According to PBEsol, a 2D form of GaTe (+1% uniaxial strain in its plane, at right angles to a shortest lattice vector) has an E_vac − E_CBM of 3.59 eV.
At the BLYP level, a sheet of Mo2S3Se (remark: doubtful) shows an E_vac − E_CBM of 4.19 eV.
At the HSEsol level, a 2D form of ScTeCl (-2% uniaxial strain along a shortest lattice vector) shows an E_vac − E_CBM of 4.67 eV.
According to PW91, a 2D form of GePH₆F (remark: doubtful) has an E_vac − E_CBM of 2.14 eV.
At the rSCAN level, a 2D form of GeGaSbTe₄ (+1.2% biaxial strain in its plane) (remark: doubtful) shows an E_vac − E_CBM of 5.18 eV.
According to PBE, a sheet of CaH4ZnO4 has an E_vac − E_CBM of 1.52 eV.
According to r2SCAN, a 2D form of NiClI (remark: doubtful) has an E_vac − E_CBM of 4.29 eV.
At the PBE level, a 2D form of AgP₂BiS₆ (on the lattice of AgP2BiSe6) (remark: doubtful: a control may not isolate what it is meant to, or may not be quite as described) shows an E_vac − E_CBM of 4.44 eV.